{"compound": "F4NaV (001)", "space_group": "P21/c", "system": "3.7 Å slab", "method": "HISS", "IP [eV]": 7.39}
{"compound": "MoNbRu6", "space_group": "P4/mmm", "system": "point defect Zr_Nb, sublattice concentration 1/4", "method": "r2SCAN+SOC", "DOS within ~0.4 eV of EF [states/eV per atom]": 1.034}
{"compound": "β-InSe", "space_group": "P63/mmc", "system": "point defect V_Se^{0}, in the selenium-rich limit, using a cell of 32 atoms", "method": "DFT-LDA", "remark": "doubtful: it includes the strain energy of another functional's geometry", "E_form [eV]": 2.49}
{"compound": "Ge6Ir4Y", "space_group": "I-42m", "system": "point defect Y_i^{0}, 33-atom supercell", "method": "r2SCAN meta-GGA", "DOS within ~0.4 eV of EF [states/eV per atom]": 0.319}
{"compound": "KV2Br3Cl3", "space_group": "Cm", "method": "DFT-LDA", "DOS within ~0.4 eV of EF [states/eV per atom]": 0.694, "spin polarisation in the vicinity of the Fermi level [%]": 100, "highest spin magnetic moment among all atomic sites [μ_B]": 2.344}
{"compound": "Cl2CsFHg (010)", "space_group": "P21/m", "system": "11.2 Å slab", "method": "r2SCAN meta-GGA", "surface energy [J/m2]": 0.17}
{"compound": "Nb6VPt", "space_group": "I4/mmm", "system": "(100) surface, 4.6 Å film", "method": "r2SCAN meta-GGA", "surface energy [J/m2]": 2.27}
{"compound": "ordered ZnS0.2Te0.8", "space_group": "Imm2", "method": "Stillinger-Weber (force field)", "bulk elastic modulus [GPa]": 69}
{"compound": "Au4PdY", "space_group": "R3m", "system": "point defect Pt_Pd, dopant: Pt, 25%", "method": "r2SCAN meta-GGA", "DOS within ~0.4 eV of EF [states/eV per atom]": 0.403}
{"compound": "NiPd2 (001)", "space_group": "Immm", "system": "12.2 Å slab", "method": "HSE06 hybrid DFT", "remark": "doubtful: the cells may be in different spin or electronic states, so their differences needn't come from the stated change", "magnetic moment per atom [μB/atom]": 0.61}
{"compound": "AgCNO", "space_group": "P21/m", "system": "point defect W_Ag, sublattice concentration 1/8", "method": "HSE06+D3(BJ)", "remark": "doubtful: it includes the strain energy of another functional's geometry", "ΔE_sub [eV]": 4.12}
{"compound": "BaCa4Sr8", "system": "film with its surfaces parallel to the (100) planes, thickness: approx. 7 Å, indexing: ordered cell, substitution: Eu for outermost Ca", "method": "HISS", "magnetic moment per atom [μB/atom]": 1.26}
{"compound": "F2OV", "space_group": "P1", "system": "point defect Sc_V (site 4 of 4), sublattice concentration 1/12", "method": "HSE06 hybrid DFT", "remark": "doubtful: the cell isn't fully relaxed", "computed max. energy gap near EF [eV]": 2.862, "computed electronic gap between occupied and empty levels [eV]": 2.862, "net spin magnetic moment per cell [μ_B]": 10, "highest spin magnetic moment among all atomic sites [μ_B]": 1.559}
{"compound": "PtRu6", "space_group": "C2/m", "method": "r2SCAN meta-GGA", "remark": "doubtful: it includes the strain energy of another functional's geometry", "formation energy per atom [eV per atom]": 0.08}
{"compound": "RhPt3Sb8", "space_group": "R-3", "system": "neutral Sb vacancy (next to 3 Pt and 1 Sb), 24-atom cell", "method": "r2SCAN meta-GGA", "DOS within ~0.4 eV of EF [states/eV per atom]": 0.378}
{"compound": "Cl2CuK", "space_group": "R-3m", "method": "DFT (PBEsol)", "formation energy per atom [eV per atom]": -1.18}
{"compound": "Ba3SrCd4Sb4Br4", "space_group": "Pm", "method": "r2SCAN meta-GGA", "remark": "doubtful: it includes the strain energy of another functional's geometry", "E_mix (ref. SrCdSbBr and BaCdSbBr, both R-3m) [meV atom⁻¹]": -1.005}
{"compound": "ordered WGe0.5Si1.5 (100)", "space_group": "P21/m", "system": "9.1 Å slab", "method": "r2SCAN+SOC", "work function Φ [eV]": 4.55}
{"compound": "rocksalt OSr", "system": "point defect In_Sr, sublattice concentration 1/16", "method": "HSE06 hybrid DFT", "remark": "doubtful", "net spin magnetic moment per cell [μ_B]": 1, "highest spin magnetic moment among all atomic sites [μ_B]": 0.363}
{"compound": "Pd4SiSr", "space_group": "Pmma", "system": "point defect V_Si^{0}, 24-atom supercell", "method": "r2SCAN meta-GGA", "DOS within ~0.4 eV of EF [states/eV per atom]": 0.422}
{"compound": "Co2Ga3Ti3 (10-10)", "space_group": "P-62m", "system": "17.1 Å slab", "method": "DFT-LDA", "DOS within ~0.2 eV of EF [states/eV per atom]": 0.701}
{"compound": "A15 IrMo3", "system": "point defect Pd_Mo, sublattice concentration 1/24", "method": "AM05", "DOS within ~0.4 eV of EF [states/eV per atom]": 0.940}
{"compound": "Te5V", "space_group": "Cmcm", "method": "r2SCAN+D3(BJ)", "lattice parameter a [angstrom]": 3.905, "b [angstrom]": 14.33, "lattice parameter c [angstrom]": 13.48, "calculated density [g cm⁻³]": 6.066, "average nearest-neighbor distance ⟨dNN⟩ [angstrom]": 2.771, "mean spacing of neighbouring layers [angstrom]": 7.163}
{"compound": "C3HfNb4", "space_group": "P63/mmc", "system": "point defect N_C (site 2 of 2), dopant: N, 16.7%", "method": "r2SCAN meta-GGA", "lattice parameter a [angstrom]": 3.151, "lattice parameter c [angstrom]": 25.54, "average bond length at the dopant site (6 nearest neighbors) [angstrom]": 2.268, "atomic volume change ΔΩ/Ω0 [%]": -0.109}